Within PBEsol on HSE06 geometries, S on Si's site next to a vacancy of Si in diamond cubic Si (Fd-3m) (charge +1, spin 1/2, about Cs symmetry, nucleus: Si with 3 Si at 2.34 Å, with the most spin) is found to have a spin density integrated over the atom's Voronoi cell of 0.389 electrons.

solid Bi(C7H14NS2)3 (C7H14NS2 has SMILES CCCCN(CC)C(=S)[S-]) (molecular crystal, space group P$\bar{1}$, Z = 2 in the primitive cell) was studied in rev-vdW-DF2, where its average Bi–S bond length equals 2.835 angstrom, its nearest S–H distance between neighboring molecules equals 2.64 angstrom, its shortest intermolecular hydrogen–hydrogen contact distance equals 2.00 angstrom, its nearest C–H distance between neighboring molecules equals 2.61 angstrom and its nearest Bi–S distance between neighboring molecules equals 3.27 angstrom.

The Sn$_{\mathrm{In}}$-Vac$_{\mathrm{In}}$ complex in monoclinic InGaZnO$_4$ (#10) (Ga and Zn ordered in rows, charge -1, spin 1/2, on the In site with 6 O at a mean 2.19 Å and the In site with 6 O at a mean 2.19 Å, about C1 symmetry, nucleus: In with 6 O at 2.13 to 2.22 Å, 5.06 Å from the atom with the most spin) was studied in PBEsol on HSE06 geometries, where its e²Qq/h of ¹¹⁵In equals 145 MHz and its spin density integrated over the atom's Voronoi cell equals 0.000 electrons.

thermal ALD of Rh on Rh(111) from Rh(cod)Cp, then H2O (doses: 10 Pa for 2 s then 100 Pa for 10 s, with 5 s purges, cod: 1,5-cyclooctadiene) was studied in a mean-field microkinetic model on optB88-vdW//rev-vdW-DF2 (worse than guessing on published processes) (remark: this model missed its lab check; the model has no sink for the precursor's carbon, so any that stays limits growth; no sign that the precursor is stable), where its ALD window upper limit (scan range 50–400 °C) equals 400 °C.

MoCl5 adsorbed on a full inhibitor layer of butylphosphonic acid (bound by BuPO3H2 + OH* → PC4H10O3* + H2O; 1.4 per nm²), less one molecule per cell, on amorphous WO$_3$ with 4.1 OH/nm² (model of the native oxide on W) (slab cell with a surface area of 1.46 nm²) was studied in r2SCAN+rVV10 (remark: not checked against measurements; one patch of a glass that a learned potential made), where its adsorption energy for molecular (undissociated) adsorption, negative if favorable equals -1.02 eV.

an isolated Cr atom on unsupported graphene with a carbon divacancy (activated state for permeation through the membrane) was studied in r2SCAN+rVV10, where its out-of-plane distance from the centre plane of the sheet equals 0.00 angstrom, its electrons lost by Cr according to Bader charge analysis equals 1.38 e, its Hirshfeld magnetic moment of Cr equals 2.35 μ_B, its net spin moment equals 2 μ_B, its nearest-neighbor Cr–C distance equals 1.83 angstrom and its deformation energy, E$_{def}$, of the 2D sheet equals 2.42 eV.

(111)-oriented polar orthorhombic Hf$_{0.5}$Zr$_{0.5}$O$_2$ (space group Pca2_1) between short-circuited (0001)-oriented ruthenium electrodes (6 cation planes thick, ordered alloy, hcp Ru strained to fit the film, abrupt single-domain model, polarization counted from cubic fluorite, with 1/4 O removed for each outermost cation at its top interface, polarized away from the top interface) was studied in PBEsol on r2SCAN+rVV10 geometries (remark: not checked against measurements), where its out-of-plane electric field E$_{film}$ (negative if opposed to the polarization P) equals 2.3 MV/cm.

Within B2GP-PLYP-D3(BJ)//ωB97X-D3(BJ), the gas-phase ion-pair formation e⁻ + Ta(O)H → TaO⁺ + H⁻ + e⁻ (remark: not checked against measurements; a ground state's spin is unsure) is found to have a thermochemical onset at 0 K of 9.77 eV.

Within r2SCAN+rVV10//rev-vdW-DF2, CCHOH* dissociation into CHC* and OH* on Ru(0001) (remark: the same calculation in rev-vdW-DF2 missed its lab check) is found to have a forward activation barrier from the adsorbed reactant of 0.65 eV.

Within r2SCAN+rVV10, a surface Si atom (bonded to 3 O, and to F of the adsorbate; 2.3 Å below the adsorbate-free surface's top heavy atom) beside reacted WF6 (split into CH3F5W (with CH3 from the slab, with no bond to the surface) and F (on Si)) on α-cristobalite-type SiO$_2$(101) with 4.9 CH$_3$/nm² attached to surface silicon atoms (surface coverage 0.61 nm⁻²) (remark: other products may be lower) is found to have a silicon–oxygen bond length of 1.60 angstrom and a bond length between surface Si and adsorbate F of 1.60 angstrom.

An O atom (of a hydroxyl; neighbours Zn at 1.93 Å (which has 4 O), Zn at 1.98 Å (4 O); H at 0.980 Å; 0.98 Å from the defect) at interstitial H (charge -1; as a hydroxyl; nearest metals Zn at 2.4 Å, Zn at 2.5 Å, Zn at 2.6 Å, Ga at 2.6 Å and Zn at 3.0 Å) in amorphous In-Ga-Zn oxide (In:Ga:Zn = 1:3:6) was studied in LAK on r2SCAN geometries (remark: such values missed their lab check; a learned potential made the glass; metals trap two of the electrons, and in HSE06 such forms are almost never as stable as charge +1; includes a lasting rearrangement of the glass), where its oxygen-17 quadrupolar coupling C_Q equals 5.76 MHz and its η$_Q$ equals 0.81.

Within ωB97M-V//ωB97X-D3(BJ), the Cl⁻ + WCl$_4$(OH)⁺ ion-pair channel of gas-phase WCl$_5$(OH) under electron impact (remark: not checked against measurements) is found to have a thermochemical onset at 0 K of 6.85 eV.

Vacancy-assisted Ag migration in tetragonal Ti$_2$N (#136) (substitutional on the Ti site, paired with V_Ti) was studied in r²SCAN, where its magnetic moment of Ag in the lowest-energy state equals 0.01 μ_B, its ground-state relaxation volume equals 0.7 Å^3, its shortest Ag-N distance in the lowest-energy state equals 2.38 angstrom and its shortest Ag-Ti distance in the lowest-energy state equals 2.78 angstrom.

adsorbed SiH$_3$Cl on bare Mo(110) (coverage 0.89 per nm², reacted: split into SiH2 (on Mo), H (on Mo) and Cl (on Mo), 1 Si-H and 1 Si-Cl bonds opened) was studied in vdW-DF2 (remark: the same calculation in r2SCAN+rVV10 missed its lab check; other products may be lower), where its ΔE$_{ads}$, reactive, from the gas phase (exothermic < 0) equals -2.69 eV.

a vacuum-separated ZrO$_2$ (110) slab containing 2 cation planes and constructed from the tetragonal structure (space group P42/nmc) (hkl relative to a 3.6 Å × 3.6 Å × 5.2 Å cell, unpassivated, symmetry enforced) was studied in r2SCAN on r2SCAN+rVV10 geometries (remark: not checked against measurements), where its energy of the parent bulk crystal relative to the bulk monoclinic (P21/c) phase equals 79.8 meV per cation.

the fourth intermediate in the aqueous cleavage of the Si-N bond of Si(NH2)2(OH)-NHSiH3 (a cluster model of silicon nitride) by acid hydrolysis with H3O⁺ (3 further explicit waters, etchant at 1 mol/L, associative path; at this point: adduct) was studied in B3LYP-D4/C-PCM, where its Si-N bond distance (bond to the leaving group) equals 1.987 angstrom.

Within ωB97M-V/SMD//B3LYP-D4, Ge-H scission by OH⁻ (aq., Ge(GeH$_3$)$_2$(SiH$_3$)-H cluster for SiGe) (direct mechanism with no adduct intermediate, 3 additional explicit waters, etchant concentration 1 mol/L) (remark: this method missed its lab check) is found to have a ΔE$_{el}$(separated reactants → reactant complex) of -24.1 kJ mol⁻¹, an electronic energy of the intermediate (bond cleaved, new group on the center) relative to the separated reactants of 59.4 kJ mol⁻¹, a ΔE(TS2, H transfer) relative to separated reactants of 70.9 kJ mol⁻¹ and an electronic energy of the post-reaction complex with respect to the separated reactants of -8.3 kJ mol⁻¹.

Within LDA, perovskite SrTiO3 with 1 Y for Ti and 1 Nb for Ti in 8 formula units (lowest arrangement found, stress-free, space group P1, pseudocubic axes a ≤ b ≤ c) (remark: not checked against measurements) is found to have an a of 3.912 angstrom, a length of lattice vector b of 3.917 angstrom, a c-axis length of 3.923 angstrom, a cell volume per formula unit of 60.11 Å^3, an average bond angle at the anions bridging octahedra of 162.9 ° and a maximum deviation from 90° of the angles between lattice vectors of 0.2 °.

a reaction intermediate of Co(CH$_2$CHCH$_2$)(CO)$_3$ + Al(CH$_3$)$_2$Cl → CoCl(CO)$_3$ + Al(CH$_2$CHCH$_2$)(CH$_3$)$_2$ (ligand exchange, gas phase) (singlet state, old and new bonds both present) was studied in ωB97X-D3(BJ), where its r(Co–C) of the scissile bond equals 2.05 angstrom, its Mayer bond order (MBO) of the Co–C bond cleaved during the reaction equals 0.88, its r(Al–Cl) of the scissile bond equals 2.21 angstrom, its Mayer bond order (MBO) of the Al–Cl bond cleaved during the reaction equals 0.81, its distance between the Co and Cl atoms that become bonded in the reaction equals 2.42 angstrom and its Mayer bond order (MBO) of the Co–Cl bond created during the reaction equals 0.40.

Within HSE06, Zr$_{\mathrm{Al}}$ in 2H-AlN (energetically preferred configuration in each charge state) (remark: not checked against measurements) is found to have a formation enthalpy change ΔH$_f$ of the defect (q = -1, E$_F$ = E$_{VBM}$) at -1.5% hydrostatic volumetric strain of 218 meV, a formation enthalpy change ΔH$_f$ of the defect (q = -1, E$_F$ = E$_{VBM}$) at +1.5% hydrostatic volumetric strain of -213 meV, a ΔE$_{form}$ (-2% biaxial strain, (001) plane, q = -1, E$_F$ at VBM) of 772 meV, a ΔE$_{form}$ (+2% biaxial strain, (001) plane, q = -1, E$_F$ at VBM) of -765 meV, a ΔE$_{form}$ (-1% strain, uniaxial stress ∥ [100], q = -1, E$_F$ at VBM, most stable orientation) of 138 meV and a ΔE$_{form}$ (+1% strain, uniaxial stress ∥ [100], q = -1, E$_F$ at VBM, most stable orientation) of -142 meV.

the gas-phase dissociation AlMe2Br → AlMe2 + Br was studied in ωB97M-V//ωB97X-D3(BJ) (remark: not checked against measurements), where its bond dissociation energy at 0 K equals 4.59 eV.

Sr$_{\mathrm{La}}$ in hexagonal La$_2$O$_3$ was studied in HSE06 (remark: r2SCAN misplaces the host's 4f levels; the host's gap may be too narrow; not checked against measurements), where its E(1+/1−) - E$_{VBM}$ equals 1.02 eV and its E$_{CBM}$ - E(1+/1−) equals 4.26 eV.

the aqueous equilibrium [HfF5(H2O)2]⁻ + F⁻ ⇌ [HfF6]²⁻ + 2 H2O was studied in LC-ωPBE-D3(BJ)/SMD//B3LYP-D4 with no outer waters (remark: the same calculation in ωB97M-V/SMD missed its lab check; the method's mean absolute error on like measurements is 8.8 log units), where its common logarithm of the equilibrium binding constant at 25 °C equals 20.8.

Within ωB97M-V/SMD//B3LYP-D4, the aqueous cleavage of the Ge-Ge bond of Ge(GeH3)(OH)2-GeH3 (a cluster model of germanium) by OH⁻ (3 further explicit waters, etchant at 1 mol/L, associative path) (remark: this method missed its lab check) is found to have a Gibbs free energy of the product complex relative to the separated reactants at 25 °C of -0.6 kJ mol⁻¹.